## LaCo2AsN (space group Cmcm)
r²SCAN results
magnetic moment: 0.0 μB per atom

## FeTe2O5Br (space group P21/c)
r2SCAN+U+rVV10 results
magnetic moment: 0.0 μB per atom

## BaV3O8 (space group P21/m)
r2SCAN+U results
magnetic moment: 0.0 μB per atom

## CaFe2(P2O7)2 (space group P-1)
r2SCAN+U results
magnetic moment: 0.0 μB per atom

## TaV2O6 (space group Amm2)
r2SCAN+U results
magnetic moment: 0.3 μB per atom

## Sr<sub>3</sub>Cu<sub>2</sub>O<sub>4</sub>I<sub>2</sub> (space group I4/mmm, tetragonal)
r2SCAN+rVV10 results
magnetic moment: 0.0 μB per atom